Computed values

Crystal  Symmetry  Case  Functional  Remark  Result
tetragonal GaBi  P4/nmm, no. 129  -  hybrid DFT (HSE06)  doubtful  density of states within about 0.4 eV of the Fermi energy 0.200 states/eV per atom
NaCl-type ZrP  -  -  DFT (LDA)  -  density of states within about 0.4 eV of the Fermi energy 0.446 states/eV per atom
InSnSb  F-43m  -  hybrid DFT (HSE06)  doubtful  density of states within about 0.4 eV of the Fermi energy 0.429 states/eV per atom
orthorhombic PtAg  Fddd, no. 70  -  vdW-DF3-opt1  -  density of states within about 0.4 eV of the Fermi energy 0.834 states/eV per atom
trigonal VSiGe  P3₂12, no. 153  -  hybrid DFT (HSE06)  -  density of states within about 0.4 eV of the Fermi energy 0.338 states/eV per atom; ω_max(Γ) of the simulation cell 376.6 1/cm; mixing energy relative to VGe₂ and VSi₂ in the P6222 structure 31.20 meV/atom
orthorhombic ZrAgGa  Amm2, no. 38  -  r2SCAN+SOC  -  density of states within about 0.4 eV of the Fermi energy 0.572 states/eV per atom
monoclinic SrPdAuSiGe  C2, no. 5  -  GAM  -  density of states within about 0.4 eV of the Fermi energy 0.448 states/eV per atom; mixing energy relative to SrPdAuSi₂ and SrPdAuGe₂ in the I4̄m2 structure 4.798 meV/atom
orthorhombic Ba₆Sr₂CaZn₃  Cmm2, no. 35  -  HISS+SOC  -  density of states within about 0.4 eV of the Fermi energy 1.000 states/eV per atom; mixing energy relative to Ba₂SrZn and Ba₂CaZn in the P4mm structure 1.592 meV/atom
triclinic Ba₃Hf₃Sb₂P₄  P1̄, no. 2  -  r2SCAN+SOC  -  density of states within about 0.4 eV of the Fermi energy 0.204 states/eV per atom
monoclinic BaSr₃Hg₄In₄  Pm, no. 6  lattice fixed to that of BaSr₃Zn₄In₄  DFT-PBEsol  -  density of states within about 0.4 eV of the Fermi energy 0.476 states/eV per atom
orthorhombic Nb₃CO₂  Amm2, no. 38  -  DFT (r2SCAN)  -  density of states within about 0.4 eV of the Fermi energy 0.381 states/eV per atom; ω_max(Γ) of the simulation cell 701.0 1/cm
monoclinic BaPtZnIn  Cm, no. 8  -  SG4  -  density of states within about 0.4 eV of the Fermi energy 0.578 states/eV per atom